ZnCN2 (R-3m)
functional: vdW-DF-cx
elastic tensor component C$_{33}$: 405.3 GPa
elastic tensor component C$_{44}$: 4.60 GPa
Poisson's ratio ν$_{H}$ in the Hill approximation: 0.399

Y$_{2}$Ir$_{3}$Zn intermetallic (R$\bar{3}$m)
functional: PBEsol
elastic tensor component C$_{33}$: 288.4 GPa
elastic tensor component C$_{44}$: 47.16 GPa
Drude plasma energy ħω_p averaged over directions: 3.656 eV
basal-plane Drude plasma energy ħω_p: 3.463 eV
bare c-axis plasma frequency ω$_{p}$,c: 4.014 eV
orientation-averaged ρλ product: 14.18 10⁻¹⁶ Ω m²

Ti$_{2}$PtLiIn$_{2}$ intermetallic (P$\bar{6}$m2)
functional: HSE06
elastic tensor component C$_{33}$: 199.9 GPa
elastic tensor component C$_{44}$: 25.79 GPa
Poisson's ratio ν$_{H}$ in the Hill approximation: 0.355
v$_{L}$ (polycrystal): 4.435 km s⁻¹
transverse acoustic velocity v$_{T}$ in polycrystalline form: 2.100 km s⁻¹
elastic Debye temperature θ$_{D}$: 272.1 K

Ag$_{2}$CuSbS$_{4}$ (I$\bar{4}$2m)
functional: PBEsol
elastic tensor component C$_{33}$: 91.59 GPa
elastic tensor component C$_{44}$: 25.89 GPa
Poisson's ratio ν$_{H}$ in the Hill approximation: 0.377
v$_{L}$ (polycrystal): 4.276 km s⁻¹
transverse acoustic velocity v$_{T}$ in polycrystalline form: 1.903 km s⁻¹
elastic Debye temperature θ$_{D}$: 229.3 K

Ba$_{3}$InO$_{5}$ (barium indium oxide) (I4/mcm)
functional: PBEsol
elastic tensor component C$_{33}$: 129.3 GPa
elastic tensor component C$_{44}$: 29.89 GPa
highest Gamma-point phonon wavenumber of the calculated cell: 591.1 1/cm
Poisson's ratio ν$_{H}$ in the Hill approximation: 0.322
v$_{L}$ (polycrystal): 4.135 km s⁻¹
transverse acoustic velocity v$_{T}$ in polycrystalline form: 2.118 km s⁻¹

ordered Mg$_{0.75}$Cd$_{0.25}$Ge$_{2}$ (R$\bar{3}$m)
functional: PBEsol
elastic tensor component C$_{33}$: 81.22 GPa
elastic tensor component C$_{44}$: 15.06 GPa
highest Gamma-point phonon wavenumber of the calculated cell: 266.2 1/cm
E$_{mix}$ (ref. MgGe$_{2}$ and CdGe$_{2}$, both R$\bar{3}$m): 3.959 meV per atom
Poisson's ratio ν$_{H}$ in the Hill approximation: 0.321
v$_{L}$ (polycrystal): 4.111 km s⁻¹

BaRhZn$_{2}$ intermetallic (R$\bar{3}$m)
functional: HSE06
elastic tensor component C$_{33}$: 81.70 GPa
elastic tensor component C$_{44}$: 8.86 GPa
Poisson's ratio ν$_{H}$ in the Hill approximation: 0.374
v$_{L}$ (polycrystal): 3.421 km s⁻¹
transverse acoustic velocity v$_{T}$ in polycrystalline form: 1.534 km s⁻¹
elastic Debye temperature θ$_{D}$: 178.8 K

CdSiF$_{6}$ (R$\bar{3}$)
functional: AM05
elastic tensor component C$_{33}$: 78.12 GPa
elastic tensor component C$_{44}$: 38.89 GPa
Poisson's ratio ν$_{H}$ in the Hill approximation: 0.144
v$_{L}$ (polycrystal): 3.518 km s⁻¹
transverse acoustic velocity v$_{T}$ in polycrystalline form: 2.268 km s⁻¹
elastic Debye temperature θ$_{D}$: 324.2 K

Y2Cu3Si (R-3m)
functional: PBEsol
elastic tensor component C$_{33}$: 164.8 GPa
elastic tensor component C$_{44}$: 46.84 GPa
Drude plasma energy ħω_p averaged over directions: 3.872 eV
basal-plane Drude plasma energy ħω_p: 3.579 eV
bare c-axis plasma frequency ω$_{p}$,c: 4.399 eV
orientation-averaged ρλ product: 14.74 10⁻¹⁶ Ω m²

Ca$_{2}$PdAgP$_{2}$ (calcium palladium silver phosphide) (P$\bar{6}$m2)
functional: PBEsol
elastic tensor component C$_{33}$: 91.36 GPa
elastic tensor component C$_{44}$: 32.46 GPa
Drude plasma energy ħω_p averaged over directions: 3.995 eV
basal-plane Drude plasma energy ħω_p: 4.889 eV
orientation-averaged ρλ product: 24.70 10⁻¹⁶ Ω m²
ab-plane ρ × λ: 16.58 10⁻¹⁶ Ω m²

Mg2ScZrAu2Cu2 (P-4m2)
functional: PBEsol
elastic tensor component C$_{33}$: 139.8 GPa
elastic tensor component C$_{44}$: 54.44 GPa
Poisson's ratio ν$_{H}$ in the Hill approximation: 0.346
v$_{L}$ (polycrystal): 4.279 km s⁻¹
transverse acoustic velocity v$_{T}$ in polycrystalline form: 2.078 km s⁻¹
elastic Debye temperature θ$_{D}$: 270.2 K

CaTiPt$_{2}$Ge (calcium titanium platinum germanide) (I$\bar{4}$m2)
functional: HSE06
elastic tensor component C$_{33}$: 196.8 GPa
elastic tensor component C$_{44}$: 35.16 GPa
Poisson's ratio ν$_{H}$ in the Hill approximation: 0.406
v$_{L}$ (polycrystal): 4.056 km s⁻¹
transverse acoustic velocity v$_{T}$ in polycrystalline form: 1.615 km s⁻¹
elastic Debye temperature θ$_{D}$: 204.3 K

Ca$_{2}$LaS$_{3}$ (calcium lanthanum sulfide) (P$\bar{3}$m1)
functional: r2SCAN
elastic tensor component C$_{33}$: 111.7 GPa
elastic tensor component C$_{44}$: 54.81 GPa
Poisson's ratio ν$_{H}$ in the Hill approximation: 0.238
v$_{L}$ (polycrystal): 5.832 km s⁻¹
transverse acoustic velocity v$_{T}$ in polycrystalline form: 3.419 km s⁻¹
elastic Debye temperature θ$_{D}$: 391.8 K

TiMoN$_{2}$ (titanium molybdenum nitride) (P312)
functional: PBEsol
elastic tensor component C$_{33}$: 804.6 GPa
elastic tensor component C$_{44}$: 280.0 GPa
Poisson's ratio ν$_{H}$ in the Hill approximation: 0.227
v$_{L}$ (polycrystal): 9.230 km s⁻¹
transverse acoustic velocity v$_{T}$ in polycrystalline form: 5.486 km s⁻¹
elastic Debye temperature θ$_{D}$: 851.0 K

MgSeO$_{4}$ (magnesium selenate) (I$\bar{4}$)
functional: PBEsol
elastic tensor component C$_{33}$: 17.18 GPa
elastic tensor component C$_{44}$: 5.93 GPa
Poisson's ratio ν$_{H}$ in the Hill approximation: 0.272
v$_{L}$ (polycrystal): 2.938 km s⁻¹
transverse acoustic velocity v$_{T}$ in polycrystalline form: 1.644 km s⁻¹
elastic Debye temperature θ$_{D}$: 205.0 K

ZrV$_{3}$In$_{2}$C$_{2}$ (zirconium vanadium indium carbide) (P3m1)
functional: PBEsol
elastic tensor component C$_{33}$: 263.1 GPa
elastic tensor component C$_{44}$: 101.0 GPa
Poisson's ratio ν$_{H}$ in the Hill approximation: 0.241
v$_{L}$ (polycrystal): 6.077 km s⁻¹
transverse acoustic velocity v$_{T}$ in polycrystalline form: 3.548 km s⁻¹
elastic Debye temperature θ$_{D}$: 484.2 K

Ir$_{4}$Cu$_{3}$ intermetallic (R3)
functional: PBEsol
elastic tensor component C$_{33}$: 440.1 GPa
elastic tensor component C$_{44}$: 101.2 GPa
Poisson's ratio ν$_{H}$ in the Hill approximation: 0.321
v$_{L}$ (polycrystal): 4.974 km s⁻¹
transverse acoustic velocity v$_{T}$ in polycrystalline form: 2.556 km s⁻¹
elastic Debye temperature θ$_{D}$: 361.8 K

NiZnGa (P42/mmc)
functional: PBEsol
elastic tensor component C$_{33}$: 258.3 GPa
elastic tensor component C$_{44}$: 58.36 GPa
Drude plasma energy ħω_p averaged over directions: 6.412 eV
basal-plane Drude plasma energy ħω_p: 6.846 eV
bare c-axis plasma frequency ω$_{p}$,c: 5.439 eV
orientation-averaged ρλ product: 9.973 10⁻¹⁶ Ω m²

Rh$_{4}$TiAl$_{5}$ intermetallic (P4/mmm)
functional: PBEsol
elastic tensor component C$_{33}$: 226.2 GPa
elastic tensor component C$_{44}$: 121.5 GPa
Poisson's ratio ν$_{H}$ in the Hill approximation: 0.275
v$_{L}$ (polycrystal): 6.536 km s⁻¹
transverse acoustic velocity v$_{T}$ in polycrystalline form: 3.639 km s⁻¹
elastic Debye temperature θ$_{D}$: 504.4 K

CaAuZn2Pb (I4mm)
functional: PBEsol
elastic tensor component C$_{33}$: 90.56 GPa
elastic tensor component C$_{44}$: 22.42 GPa
Poisson's ratio ν$_{H}$ in the Hill approximation: 0.388

BaRh$_{3}$B$_{2}$ (barium rhodium boride) (P6/mmm)
functional: PBEsol
elastic tensor component C$_{33}$: 395.4 GPa
elastic tensor component C$_{44}$: 85.56 GPa
Drude plasma energy ħω_p averaged over directions: 3.649 eV
basal-plane Drude plasma energy ħω_p: 3.228 eV
bare c-axis plasma frequency ω$_{p}$,c: 4.372 eV
orientation-averaged ρλ product: 19.56 10⁻¹⁶ Ω m²

TiMoCu intermetallic (P4/nmm)
functional: PBEsol
elastic tensor component C$_{33}$: 309.7 GPa
elastic tensor component C$_{44}$: 77.84 GPa
Drude plasma energy ħω_p averaged over directions: 4.636 eV
basal-plane Drude plasma energy ħω_p: 4.966 eV
bare c-axis plasma frequency ω$_{p}$,c: 3.895 eV
orientation-averaged ρλ product: 11.16 10⁻¹⁶ Ω m²

Cu$_{3}$C (copper carbide) (P6$_{3}$22)
functional: PBEsol
elastic tensor component C$_{33}$: 160.4 GPa
elastic tensor component C$_{44}$: 14.95 GPa
Poisson's ratio ν$_{H}$ in the Hill approximation: 0.448
v$_{L}$ (polycrystal): 4.682 km s⁻¹
transverse acoustic velocity v$_{T}$ in polycrystalline form: 1.442 km s⁻¹
elastic Debye temperature θ$_{D}$: 222.0 K

Y$_{2}$ZrAs$_{3}$ (yttrium zirconium arsenide) (I4/mmm)
functional: HISS
elastic tensor component C$_{33}$: 240.6 GPa
elastic tensor component C$_{44}$: 52.02 GPa
Poisson's ratio ν$_{H}$ in the Hill approximation: 0.220
v$_{L}$ (polycrystal): 5.623 km s⁻¹
transverse acoustic velocity v$_{T}$ in polycrystalline form: 3.370 km s⁻¹
elastic Debye temperature θ$_{D}$: 392.0 K

CaPtNiGa$_{2}$ intermetallic (I$\bar{4}$m2)
functional: PBEsol
elastic tensor component C$_{33}$: 155.7 GPa
elastic tensor component C$_{44}$: 49.91 GPa
Drude plasma energy ħω_p averaged over directions: 4.597 eV
basal-plane Drude plasma energy ħω_p: 4.155 eV
bare c-axis plasma frequency ω$_{p}$,c: 5.372 eV
orientation-averaged ρλ product: 13.53 10⁻¹⁶ Ω m²

Pt4Zn (I4/m)
functional: PBEsol
elastic tensor component C$_{33}$: 307.0 GPa
elastic tensor component C$_{44}$: 87.02 GPa
Poisson's ratio ν$_{H}$ in the Hill approximation: 0.383
v$_{L}$ (polycrystal): 4.187 km s⁻¹
transverse acoustic velocity v$_{T}$ in polycrystalline form: 1.825 km s⁻¹
elastic Debye temperature θ$_{D}$: 250.4 K

CaCo$_{3}$SnGe (calcium cobalt tin germanide) (P$\bar{6}$m2)
functional: PBEsol
elastic tensor component C$_{33}$: 278.0 GPa
elastic tensor component C$_{44}$: 85.85 GPa
Poisson's ratio ν$_{H}$ in the Hill approximation: 0.264
v$_{L}$ (polycrystal): 5.518 km s⁻¹
transverse acoustic velocity v$_{T}$ in polycrystalline form: 3.124 km s⁻¹
elastic Debye temperature θ$_{D}$: 413.0 K

BaRuNiAs2 (I-4m2)
functional: PBEsol
elastic tensor component C$_{33}$: 104.8 GPa
elastic tensor component C$_{44}$: 43.49 GPa
Poisson's ratio ν$_{H}$ in the Hill approximation: 0.284
v$_{L}$ (polycrystal): 4.319 km s⁻¹
transverse acoustic velocity v$_{T}$ in polycrystalline form: 2.373 km s⁻¹
elastic Debye temperature θ$_{D}$: 290.9 K

TaMoPt6 (P-6m2)
functional: PBEsol
elastic tensor component C$_{33}$: 471.8 GPa
elastic tensor component C$_{44}$: 87.00 GPa
Poisson's ratio ν$_{H}$ in the Hill approximation: 0.329
v$_{L}$ (polycrystal): 4.750 km s⁻¹
transverse acoustic velocity v$_{T}$ in polycrystalline form: 2.396 km s⁻¹
elastic Debye temperature θ$_{D}$: 322.9 K

ordered BaZnSi$_{0.5}$Sn$_{0.5}$ (P$\bar{6}$m2)
functional: vdW-DF
elastic tensor component C$_{33}$: 55.13 GPa
elastic tensor component C$_{44}$: 24.49 GPa
Poisson's ratio ν$_{H}$ in the Hill approximation: 0.212
v$_{L}$ (polycrystal): 3.774 km s⁻¹
transverse acoustic velocity v$_{T}$ in polycrystalline form: 2.283 km s⁻¹
elastic Debye temperature θ$_{D}$: 237.7 K

Zr$_{3}$AlCN (P$\bar{3}$m1)
functional: PBEsol
elastic tensor component C$_{33}$: 265.5 GPa
elastic tensor component C$_{44}$: 112.9 GPa
Poisson's ratio ν$_{H}$ in the Hill approximation: 0.230
v$_{L}$ (polycrystal): 7.121 km s⁻¹
transverse acoustic velocity v$_{T}$ in polycrystalline form: 4.219 km s⁻¹
elastic Debye temperature θ$_{D}$: 562.5 K

ZrTaSnSe$_{6}$ (zirconium tantalum tin selenide) (P3m1)
functional: rVV10
elastic tensor component C$_{33}$: 44.47 GPa
elastic tensor component C$_{44}$: 10.53 GPa
Poisson's ratio ν$_{H}$ in the Hill approximation: 0.258